With PBE0-D3(BJ)//ωB97X-D3(BJ), we obtain for Cl⁻ production by DEA to gas-phase TaH$_{2}$Cl$_{3}$ with TaH$_{2}$Cl$_{2}$ as the neutral fragment (remark: not checked against measurements) a thermochemical threshold energy at 0 K of 0.68 eV.

With r2SCAN+rVV10, we obtain for the etch step HCl(g) → Cl (on 1 Hf) + H (on 1 O) (HCl splitting its H-Cl bond, starting over Hf and O) on hydroxylated monoclinic HfO2(-111), with 2.3 terminal OH, 2.3 bridging OH and 2.3 H2O per nm² (1.31 nm² cell) a zero-point correction to the reaction energy (from the separated reactants to the product) of 0.12 eV.

With r2SCAN+rVV10 on rescaled rev-vdW-DF2 geometries, we obtain for atomic nitrogen incorporated interstitially just below the (111)-oriented Pt surface (weakest-bound N at 4.2 atoms/nm² (2/cell), most stable site at 2.15–4.3 Å depth, others still adsorbed) (remark: the same calculation in rev-vdW-DF2 missed its lab check on pure metals; reference state: metastable, as a structure with two adatoms bonded lies lower) an energy relative to N on the surface of 1.03 eV.

With r2SCAN on r2SCAN+rVV10 geometries, we obtain for a C atom (in C2H5; bonded to 2 H and C, and to Si of the surface) of reacted AlEt3 (split into C4H10AlCl (with Cl from the slab, with no bond to the surface) and C2H5 (on Si)) on silicon (100) surface in the 2×1 reconstruction with one chlorine atom bonded to each dimer atom (at a coverage of 0.85/nm²) (remark: other products may be lower) a Bader charge of C (ground state) of -0.66 e, a Bader charge of C (with the core hole, counting its charge) of -1.44 e and an adsorbate's gain of Bader electrons with the core hole (which overstates the charge transfer) of 0.32.